Calculated properties

When Ir adatom on free-standing 1L 1H-MoSe2 with one top-face Se atom exchanged for O (at the highest point of the minimum-energy path through the sheet) is calculated with r²SCAN+rVV10, the z (mid-plane of the sheet = 0) is 0.76 angstrom, the atoms-in-molecules (AIM) charge on Ir is -0.25 e, the atomic moment of iridium by Hirshfeld analysis is 0.00 μB, the net spin magnetization is 1 μB, the d_min(Ir–Mo) is 2.35 angstrom and the d_min(Ir–Se) is 2.39 angstrom.

When a native Si interstitial paired with a substitutional Ge atom in Si (charge -1, spin 1/2, about Cs symmetry, nucleus: Si with 4 Si at 2.33 to 2.35 Å, 3.99 Å from the atom with the most spin, mean of 2 alike) is calculated with DD-PBE0 on HSE06 geometries (remark: probably depends on the cell's size; sensitive to the k-mesh; the isotropic part lacks core polarization), the isotropic ²⁹Si hyperfine parameter A_iso is -35.6 MHz and the A_dip(²⁹Si) (A∥ = A_iso + 2A_dip) is -0.34 MHz.